Zr₂Mg (R3̄m)
functional: r2SCAN+rVV10
bulk modulus: 73 GPa

SnRh₄Sr₂Sb₃ (P4̄m2)
functional: DFT-r2SCAN
density: 8.07 g/cm³
energy above competing phases: -4 meV/atom
cohesive energy: 4.40 eV/atom
states at Fermi level: 0.55 per eV per atom

Ga₃YN₄ (Cm)
functional: DFT-r2SCAN
binding energy of a hydrogen-like donor: 19.1 meV
orbital radius of a hydrogen-like donor: 31.8 Å
static permittivity that screens a point charge: 11.9

Si₂CN₄ (Aea2)
functional: the study of doping limits (r2SCAN, against HSE06's band edges)
n-type doping limit below the conduction-band bottom: 0.85 eV